Simulation summary

Task: estimate the PBEsol+DMFT result for V3CP in Cmcm, #63 ((001) biaxial strain, ε = -1%).
Answer: largest long-lived d-shell local moment in the paramagnetic state 0.161 Bohr magnetons, max. instantaneous d moment 1.810 Bohr magnetons and mass enhancement m*/m 1.229

Q: What does PBEsol+DMFT give for V3WFe2 intermetallic in P4/mmm, #123 (in the unit cell of Ta3WFe2)?
A: The largest long-lived d-shell local moment in the paramagnetic state is 1.072 Bohr magnetons, the max. instantaneous d moment is 2.078 Bohr magnetons and the mass enhancement m*/m is 2.263.

Q: What does PBEsol+DMFT give for TaTiCoIn intermetallic in P4mm, #99 (in the unit cell of HfTiCoIn)?
A: The largest long-lived d-shell local moment in the paramagnetic state is 0.614 Bohr magnetons, the max. instantaneous d moment is 1.661 Bohr magnetons and the mass enhancement m*/m is 1.664.

Task: estimate the PBEsol+DMFT result for PdCo2PtGe2 (palladium cobalt platinum germanide) in P3m1, #156.
Answer: largest long-lived d-shell local moment in the paramagnetic state 0.448 Bohr magnetons, max. instantaneous d moment 1.476 Bohr magnetons and mass enhancement m*/m 1.594

Q: What does PBEsol+DMFT give for Ti4O5 (titanium oxide) in I4/m, #87 (+2% (001) biaxial strain, out-of-plane dimension fixed)?
A: The largest long-lived d-shell local moment in the paramagnetic state is 0.193 Bohr magnetons, the max. instantaneous d moment is 1.438 Bohr magnetons and the mass enhancement m*/m is 1.398.

Task: estimate the PBEsol+DMFT result for Mn4Co5 in I4/mmm.
Answer: largest long-lived d-shell local moment in the paramagnetic state 3.410 Bohr magnetons and max. instantaneous d moment 3.601 Bohr magnetons

Q: What does PBEsol+DMFT give for VPSe in Immm (+0.75% biaxial strain in the (001) plane)?
A: The largest long-lived d-shell local moment in the paramagnetic state is 0.428 Bohr magnetons, the max. instantaneous d moment is 1.865 Bohr magnetons and the mass enhancement m*/m is 1.398.

Task: estimate the PBEsol+DMFT result for CoNi7 intermetallic in I4/mmm, #139.
Answer: largest long-lived d-shell local moment in the paramagnetic state 1.331 Bohr magnetons, max. instantaneous d moment 1.767 Bohr magnetons and mass enhancement m*/m 2.513

Task: estimate the PBEsol+DMFT result for Rh4NiCu intermetallic in P3m1, #156 (under uniaxial strain of -1.6% in the [0001] direction).
Answer: largest long-lived d-shell local moment in the paramagnetic state 0.316 Bohr magnetons, max. instantaneous d moment 1.308 Bohr magnetons and mass enhancement m*/m 1.429

Q: What does PBEsol+DMFT give for Rb2MnBr4 (rubidium manganese bromide) in I4/mmm, #139 (remark: not the ground state)?
A: The largest long-lived d-shell local moment in the paramagnetic state is 4.840 Bohr magnetons and the max. instantaneous d moment is 4.856 Bohr magnetons.

Task: estimate the PBEsol+DMFT result for CrTi2HfN4 in R3m (at 2 GPa).
Answer: largest long-lived d-shell local moment in the paramagnetic state 1.830 Bohr magnetons and max. instantaneous d moment 2.387 Bohr magnetons

Task: estimate the PBEsol+DMFT result for MnCr2GeSe6 in R3, #146.
Answer: largest long-lived d-shell local moment in the paramagnetic state 4.009 Bohr magnetons and max. instantaneous d moment 4.114 Bohr magnetons

Task: estimate the PBEsol+DMFT result for TaMnSe5 (tantalum manganese selenide) in P2_1/m, #11 (under uniaxial strain of +0.75% in the [010] direction) (remark: not the ground state).
Answer: largest long-lived d-shell local moment in the paramagnetic state 3.672 Bohr magnetons and max. instantaneous d moment 3.827 Bohr magnetons

Q: What does PBEsol+DMFT give for Lu3CuO6 (lutetium copper oxide) in P-1, #2 (under uniaxial strain of -3% in the [010] direction)?
A: The largest long-lived d-shell local moment in the paramagnetic state is 0.019 Bohr magnetons and the max. instantaneous d moment is 0.813 Bohr magnetons.

Task: estimate the PBEsol+DMFT result for 1T-TiTe2 in P-3m1.
Answer: largest long-lived d-shell local moment in the paramagnetic state 0.126 Bohr magnetons, max. instantaneous d moment 1.547 Bohr magnetons and mass enhancement m*/m 1.148

Task: estimate the PBEsol+DMFT result for Lu2VNiO6 (lutetium vanadium nickel oxide) in R-3, #148 (in the unit cell of La2VNiO6).
Answer: largest long-lived d-shell local moment in the paramagnetic state 1.874 Bohr magnetons and max. instantaneous d moment 1.915 Bohr magnetons